| Formula | Case | Functional | Remark | C_Q (e²qQ/h) of ⁷¹Ga [MHz] | Asymmetry parameter η of the electric field gradient tensor |
|---|---|---|---|---|---|
| melt-quenched amorphous InGaZnO₄ (quench rate 270 K/ps) | Ga atom (bonded to 4 O at 1.84 to 1.85 Å) (the lower in coupling of 2 such), defect-free, melt-quenched sample 6 | r2SCAN | such values missed their lab check; a learned potential made the glass | 10.7 | 0.19 |